Calculated properties

Formula & Symmetry & System & Method & Remark & Result \\
\hline
MoF6 adsorbed on Si-terminated Mo5Si3(110) & - & - & detailed balance with unit sticking on RPBE//rev-vdW-DF2 & the same calculation in rev-vdW-DF2 missed its lab check on binding energies & log10 of the desorption rate constant in s⁻¹ (200 °C) 7.4; log10 of the desorption rate constant in s⁻¹ (300 °C) 8.8; log10 of the desorption rate constant in s⁻¹ (400 °C) 9.6 \\
bare Ru(0001) & - & H2 adsorbed on a full inhibitor layer of (dimethylamino)trimethylsilane (bound by SiMe3(NMe2) → SiC5H14N* + ½ H2; 1.9 per nm²), 1.57 nm² cell & r2SCAN+rVV10 & includes a rearrangement of the surface; the adsorbed molecule has a nearly broken bond & change in the cell's dipole moment on adsorption (positive if its positive end points outward) -0.06 e Å; change in work function on adsorption 0.05 eV; zero-point correction to the adsorption energy 0.11 eV; harmonic entropy of adsorption (250 °C, 1 bar) -114 J/(mol K) \\
amorphous In-Ga-Zn-O (In:Ga:Zn = 4:2:3) & - & O atom (bonded to 3 In and 1 Zn; 2.89 Å from the defect) at an O vacancy holding one H (charge +1; as H on metal; the missing O was bonded to 1 In, 1 Ga and 1 Zn; nearest metals Ga at 1.8 Å, In at 2.1 Å, Zn at 2.4 Å, In at 3.2 Å and Zn at 3.3 Å) & r2SCAN & not checked against measurements; a learned potential made the glass; without the cell's charged background, about 0.2 eV higher per unit of positive charge; with the core hole its sign may differ & initial-state O 1s binding-energy shift (relative to its element's mean in the defect-free film) 0.56 eV; initial-state O 1s binding-energy shift (relative to the same atom without the defect) 0.23 eV \\
the reaction CoH(PF2)(PF3)* → CoH(PF2)* + PF3* on Al/Co-terminated CoAl(110) & - & - & rev-vdW-DF2 & an earlier saddle may be higher & Co-F distance in the transition state (breaking bond) 4.48 Å; magnitude of the transition state's imaginary frequency (rigid slab) 92 cm-1; net Bader charge on the adsorbate in the transition state -1.43 e; zero-point correction to the forward barrier -0.04 eV \\
gaseous trimethoxo(pentamethylcyclopentadienyl)titanium (Ti(C5Me5)(OMe)3) & - & C atom (bonded to 3 C and Ti; one of 5 alike), isolated, in vacuum & RPBE ΔSCF on r2SCAN+rVV10 geometries & - & core-level C 1s binding energy (from the vacuum level, calibrated to one measured line) 289.50 eV; core-level C 1s binding-energy shift (relative to C bonded to 4 H in gaseous CH4) -1.34 eV \\
alpha-quartz silicon(IV) oxide & P3$_2$21, no. 154 & Cd dopant on a Si site, minimum-energy configuration at every charge state & DD-r2SCAN & the supercell may bias an open shell's anisotropy; not checked against measurements & slope of the formation energy with tensile biaxial strain in the (001) plane (charge -1, Fermi level at the valence band top) -129 meV/%; slope of the formation energy with tensile strain under uniaxial stress along [100] (charge -1, Fermi level at the valence band top, minimum over orientations) -89 meV/%; slope of the formation energy with tensile strain under uniaxial stress along [100] (charge -1, Fermi level at the valence band top, maximum over orientations) 8 meV/% \\
tetragonal In3 Ir1 & P4$_2$/mnm, no. 136 & r2SCAN lattice parameters and atomic positions & r2SCAN & - & ballistic conductance per area (across the (001) plane) 0.169 ×10¹⁵ S/m²; ballistic conductance per area (across the (100) plane) 0.143 ×10¹⁵ S/m²; ballistic conductance per area (across the (110) plane) 0.139 ×10¹⁵ S/m²; ballistic conductance per area (across the (101) plane) 0.150 ×10¹⁵ S/m²; ballistic conductance per area (across the (111) plane) 0.149 ×10¹⁵ S/m² \\
reduced-density amorphous InGaZnO$_4$ (ρ = 5.24 g cm⁻³) & - & O atom (bonded to 2 Ga and 1 Zn; 1.96 Å from the defect) at interstitial H (charge -1; as a hydroxyl; nearest metals Ga at 2.5 Å, Ga at 2.7 Å, In at 2.7 Å, Ga at 3.3 Å and Zn at 3.3 Å) & r2SCAN & such values missed their lab check; a learned potential made the glass; metals trap two of the electrons, and in HSE06 such forms are almost never as stable as charge +1; includes a lasting rearrangement of the glass & quadrupole coupling C_Q of ¹⁷O -3.82 MHz; field-gradient asymmetry η 0.64 \\